Computed values

According to DFT (r2SCAN), In5IrYb (space group P4/mmm) has a permittivity at 633 nm (ε1) of -6.2 and a permittivity at 633 nm (ε2) of 25. According to DFT (r2SCAN), CoNb2Pt (space group P4/mmm) has a permittivity at 633 nm (ε1) of -4.1 and a permittivity at 633 nm (ε2) of 25. According to DFT (r2SCAN), As5GeSc6 (space group C2/m) has a permittivity at 633 nm (ε1) of 6.4 and a permittivity at 633 nm (ε2) of 11. At the DFT (r2SCAN) level, Zr2SiAsS2 (space group P-4m2) shows a permittivity at 633 nm (ε1) of 9.6 and a permittivity at 633 nm (ε2) of 12. At the DFT (r2SCAN) level, As2Sc6Se3Si (space group C2/m) shows a permittivity at 633 nm (ε1) of 6.5 and a permittivity at 633 nm (ε2) of 10. According to DFT (r2SCAN), DyGa3Ru (space group Pm-3m) has a permittivity at 633 nm (ε1) of 2.3 and a permittivity at 633 nm (ε2) of 24. According to DFT (r2SCAN), InPt2SnSr (space group P21/m) has a permittivity at 633 nm (ε1) of -11 and a permittivity at 633 nm (ε2) of 15. At the DFT (r2SCAN) level, MgRhRuTi (space group F-43m) shows a permittivity at 633 nm (ε1) of 5.9 and a permittivity at 633 nm (ε2) of 17. At the DFT (r2SCAN) level, CuGe4IrLa2 (space group Amm2) shows a permittivity at 633 nm (ε1) of -0.14 and a permittivity at 633 nm (ε2) of 16. According to DFT (r2SCAN), Sc5GeO5 (space group C2/m) has a permittivity at 633 nm (ε1) of 5.7 and a permittivity at 633 nm (ε2) of 2.7. According to DFT (r2SCAN), BaMgSn3 (space group I-4m2) has a permittivity at 633 nm (ε1) of -0.50 and a permittivity at 633 nm (ε2) of 28. At the DFT (r2SCAN) level, CaCu8Sb4 (space group I4/m) shows a permittivity at 633 nm (ε1) of 3.8 and a permittivity at 633 nm (ε2) of 21. According to DFT (r2SCAN), Al4Ga2Zn (space group P21/m) has a permittivity at 633 nm (ε1) of -52 and a permittivity at 633 nm (ε2) of 19. According to DFT (r2SCAN), Al9Sc2Ti (space group P4/mmm) has a permittivity at 633 nm (ε1) of 8.2 and a permittivity at 633 nm (ε2) of 28. At the DFT (r2SCAN) level, ordered Ba2Mg0.5Zn0.5 (space group P4/mmm) shows a permittivity at 633 nm (ε1) of -4.7 and a permittivity at 633 nm (ε2) of 7.4. According to DFT (r2SCAN), BHf2Sn (space group R-3m) has a permittivity at 633 nm (ε1) of 5.2 and a permittivity at 633 nm (ε2) of 22. According to DFT (r2SCAN), Al3Co2Rh (space group P4/mmm) has a permittivity at 633 nm (ε1) of 0.71 and a permittivity at 633 nm (ε2) of 16. According to DFT (r2SCAN), Cr2NiV3 (space group P4/mmm) has a permittivity at 633 nm (ε1) of 9.8 and a permittivity at 633 nm (ε2) of 26. At the DFT (r2SCAN) level, AgNi2Y2 (space group Cmmm) shows a permittivity at 633 nm (ε1) of -4.4 and a permittivity at 633 nm (ε2) of 18. According to DFT (r2SCAN), YbSiO3 (space group Pm-3m) has a permittivity at 633 nm (ε1) of 4.5 and a permittivity at 633 nm (ε2) of 0.99. According to DFT (r2SCAN), Au2La3Pt7 (space group R-3m) has a permittivity at 633 nm (ε1) of -1.1 and a permittivity at 633 nm (ε2) of 24. At the DFT (r2SCAN) level, Al7Mg6 (space group R-3m) shows a permittivity at 633 nm (ε1) of -38 and a permittivity at 633 nm (ε2) of 21. According to DFT (r2SCAN), In2MgPd8 (space group C2/m) has a permittivity at 633 nm (ε1) of -7.4 and a permittivity at 633 nm (ε2) of 18. At the r2SCAN+U level, LiTi2O4 (space group P2/m) shows a permittivity at 633 nm (ε1) of 2.8 and a permittivity at 633 nm (ε2) of 0.67.